ordered Ba0.5Sr0.5O2 in No. 65, +1% biaxial strain in the (100) plane by DFT-r2SCAN → energy relative to the unstrained structure 1.477 meV/atom, average in-plane normal stress (+ tensile, − compressive) 1.524 GPa
InGa5P3Sb3 in No. 156, on the lattice of InAl5P3Sb3 by DFT (LDA) → calculated bandgap energy 0.0 eV
ordered Cd0.125Mg0.875O in No. 156 by DFT-r2SCAN → εs 6
La5Te in No. 123 by DFT-r2SCAN → ΔEf -0.5 eV/atom
Be2Al2Si2P5N in P1 by M08-HX → calculated minimum direct energy gap 4.246 eV
CaMgAu2 in No. 123 by r2SCAN+SOC → volume 20 A^3/atom
Ag2PbSeTe2 in No. 36, on the lattice of Ag2SnSeTe2 by DFT-PBEsol → density of states N(E) averaged over approximately EF ± 0.4 eV 0.559 states/eV per atom
ordered Hg0.5Cd0.5S in No. 8, on the lattice of HgZnS2 by BEEF-vdW (remark: doubtful: a control may not isolate what it is meant to, or may not be quite as described) → calculated minimum direct energy gap 0.569 eV
CaFeCoSi2 in I-4m2 by rVV10 → density of states N(E) averaged over approximately EF ± 0.4 eV 0.682 states/eV per atom, ΔE_mix vs. I4/mmm CaFe2Si2 and I4/mmm CaCo2Si2 -9.079 meV/atom
LaCoNiP2 in No. 119, -1% biaxial strain in the (001) plane by DFT-PBEsol → density of states N(E) averaged over approximately EF ± 0.2 eV 0.854 states/eV per atom, spin polarization around the Fermi energy -23.20 %, max. atomic spin moment ms 0.646 Bohr magnetons, energy relative to the unstrained structure 0.932 meV/atom, average in-plane normal stress (+ tensile, − compressive) -0.915 GPa
Ga2SbTe4 in No. 87 by DFT-r2SCAN → density of states N(E) averaged over approximately EF ± 0.4 eV 0.519 states/eV per atom, frequency of the highest optical mode at Γ in the computed cell 224.6 cm-1
Ba2SrAl2As4 in No. 12, on the lattice of Ba2CaAl2As4 by DFT-HSE06 → calculated minimum direct energy gap 0.817 eV